{"formula": "Y2Au2Te (yttrium gold telluride)", "sg": "No. 38", "xc": "HSE06", "average volume per atom [Å^3/atom]": 27}
{"formula": "BaLuIn2", "sg": "P4/mmm", "xc": "r2SCAN+SOC", "remark": "doubtful: it includes the strain energy of another functional's geometry", "formation enthalpy [eV/atom]": -0.5}
{"formula": "TiHfN2S", "sg": "No. 107", "case": "-1% biaxial strain parallel to (001)", "xc": "LC-ωPBE+SOC", "average volume per atom [Å^3/atom]": 18}
{"formula": "In2C3N6", "sg": "No. 167", "xc": "PBEsol", "average volume per atom [Å^3/atom]": 14}
{"formula": "C3Ge2Si", "sg": "No. 156", "xc": "LDA", "average volume per atom [Å^3/atom]": 11}
{"formula": "ZrPt2In", "sg": "Fm-3m", "xc": "PBEsol", "formation enthalpy [eV/atom]": -0.8}
{"formula": "AlIn5Sb4As2", "sg": "No. 156", "xc": "PBEsol", "C44 [GPa]": 18.15, "νH": 0.303, "Vickers hardness (empirical model) [GPa]": 3.215, "polycrystalline longitudinal sound velocity [km/s]": 3.722, "S-wave velocity of the polycrystalline material [km/s]": 1.978, "elastic-constant Debye temperature TD [K]": 208.4}
{"formula": "GaScSe2Te", "sg": "No. 44", "xc": "rev-vdW-DF2", "average volume per atom [Å^3/atom]": 26}
{"formula": "Ga3BNSb3", "sg": "Amm2", "case": "on the lattice of Ga3BNAs3", "xc": "PBEsol", "remark": "without LO-TO splitting", "highest optical phonon frequency at Γ [cm⁻¹]": 744}
{"formula": "Ge3STe2", "sg": "No. 8", "xc": "r2SCAN", "theoretical minimum direct band gap [eV]": 0.919}
{"formula": "wurtzite MgSe", "case": "+1.2% biaxial strain parallel to (11-20)", "xc": "r2SCAN", "average volume per atom [Å^3/atom]": 27}
{"formula": "Na2BaO2", "sg": "P-3m1", "xc": "PBEsol", "minimum optical phonon frequency ω_min at the Γ point (imaginary modes negative) [cm⁻¹]": 102.2, "Tr(κL)/3 at room temperature [W m-1 K-1]": 2.809, "lattice thermal conductivity perpendicular to the c axis at room temperature [W m-1 K-1]": 3.055, "phonon thermal conductivity along the c-axis at room temperature [W m-1 K-1]": 2.317, "mean κ_lat of the monoisotopic crystal at room temperature [W m-1 K-1]": 2.813, "average high-frequency dielectric constant": 3.646}